Calculated properties

Compound & Symmetry & System & Theory & Electronic density of states near the Fermi level (within about 0.4 eV) [states/eV per atom] \\
\hline
Al$_{5}$Ag & #156 & point defect $\mathrm{Cd_{Al}}$ (site 6 of 10), substituted fraction x = 1/40 & HISS & 0.301 \\
MgRh3B & Amm2 & - & MS-PBEl & 0.623 \\
MnCr$_{2}$V & #139 & point defect $\mathrm{Cd_{Mn}}$, substituted fraction x = 1/8 & TM & 0.782 \\
Zn$_{9}$Pt$_{2}$Sc$_{3}$ & #12 & neutral point defect $\mathrm{V_{Sc}}$ (next to 4 Pt and 12 Zn), 28 atoms/cell & r²SCAN & 0.462 \\
SnIr$_{2}$Ti$_{2}$ & #127 & neutral point defect $\mathrm{V_{Ti}}$, 30 atoms/cell & r²SCAN+SOC & 0.526 \\
Al$_{5}$Mo & #167 & point defect $\mathrm{Zn_{Mo}}$, Zn doping level: 12.5% & r²SCAN+SOC & 0.302 \\
In$_{3}$Hf$_{10}$Sb$_{3}$ & #189 & point defect $\mathrm{Sn_{In}}$, substituted fraction x = 1/6 & optB88-vdW & 0.634 \\
Ir$_{3}$Ba$_{2}$O$_{9}$ & #197 & point defect $\mathrm{N_{O}}$ (site 1 of 2), substituted fraction x = 1/18 & GGA-PBEsol & 0.550 \\